Simulation summary

crystal; system; method; remark; ²⁷Al quadrupolar coupling constant [MHz]; atomic spin population (Voronoi partitioning) [electrons]
sapphire (alumina); N_{O}–Ga_{Al} complex, charge +2, spin 1/2, about C1 symmetry, nucleus: Al with 6 O at 1.84 to 2.04 Å, 2.88 Å from the atom with the most spin; PBEsol on HSE06 geometries; -; 5.90; 0.010
2H-aluminum nitride; Li_{Al}–C_{N} complex, charge 0, spin 1/2, about Cs symmetry, nucleus: Al with 4 N at 1.86 to 2.04 Å, 3.21 Å from the atom with the most spin, mean of 2 alike; DD-PBE0 on HSE06 geometries; this charge is never the stable one; 7.85; 0.016